Computed values

We ran PBEsol on HSE06 geometries on Cl substituting for O in baddeleyite (ZrO2) (charge 0, spin 1/2, on the O site with 3 Zr at a mean 2.09 Å, about C1 symmetry, nucleus: Zr with 7 O at 2.03 to 2.32 Å, 4.02 Å from the atom with the most spin) (remark: hardly checked against measurements for such a metal; much of the isotropic part may be the PAW potential's error; the isotropic part is numerically unsure by about 3 MHz; the orbital term is left out, and may be large; the isotropic part lacks core polarization) and found that its isotropic ⁹¹Zr hyperfine coupling a is 4.96 MHz.
We ran PBEsol on HSE06 geometries on La on Zr's site in HfZrO4 in Pc (polar orthorhombic phase, Hf and Zr in alternate (001) planes, charge +1, spin 1, about C1 symmetry, nucleus: Zr with 7 O at 2.02 to 2.28 Å, 6.76 Å from the atom with the most spin) (remark: a lower, rearranged state exists; the defect's images may have set the spin's place; the isotropic part is numerically unsure by about 3 MHz; the isotropic part lacks core polarization) and found that its isotropic ⁹¹Zr hyperfine coupling a is 5.68 MHz.